We ran LAK on r²SCAN geometries on MgZnO2 (Pmc21) with 12.5% of the Mg sites occupied by Sb (2.6×10²¹ cm⁻³) (ordered alloy, neutral dopants (periodic supercell), pristine r2SCAN lattice, site symmetry Cs, spin-orbit coupling excluded) (remark: not checked against measurements; the host is distorted throughout the cell; another form is close in energy, and other methods may prefer it) and found that its computed mean energy of the majority-spin Sb p level in the gap (above the valence band edge) is 2.96 eV, its computed bottom of the majority-spin Sb p level in the gap (above the valence band edge) is 2.89 eV, its computed top of the majority-spin Sb p level in the gap (above the valence band edge) is 3.02 eV, its filling of the majority-spin Sb p level in the gap is 100 % and its share on Sb of the majority-spin Sb p level in the gap is 51 %.